strained cells' levels (r²SCAN, without spin-orbit coupling) predicts that Cd2TeS (R3m) has a deformation potential constant E_1 for electrons of 3.6 eV. strained cells' levels (r²SCAN, without spin-orbit coupling) predicts that TaZn2N3 (Cmc21, No. 36) has a deformation potential constant E_1 for electrons of 1.1 eV. strained cells' levels (r²SCAN, without spin-orbit coupling) gives HgCu2SiSeS3 (Cm, No. 8) a deformation potential constant E_1 for electrons of 5.3 eV. strained cells' levels (r²SCAN, without spin-orbit coupling) predicts that Zn2SnGeP4 (I-4) has a deformation potential constant E_1 for electrons of 3.4 eV.